With LAK ΔSCF on r2SCAN geometries, we obtain for a Ga atom (neighbours O at 1.84, 1.84 and 1.87 Å; H at 1.56 Å; nearest metal In at 2.99 Å; 1.56 Å from the defect) at interstitial H (charge -1; as H on metal; nearest metals Ga at 1.6 Å, Ga at 2.0 Å, Ga at 2.8 Å, Zn at 3.3 Å and In at 3.4 Å) in low-density a-InGaZnO4 model with ρ = 4.75 g·cm⁻³ (remark: not checked against measurements; a learned potential made the glass; usually not the lowest form at this charge; without the cell's charged background, about 0.2 eV higher per unit of positive charge) a gallium 2p core-level binding energy minus its mean value in the film without defects of -0.32 eV.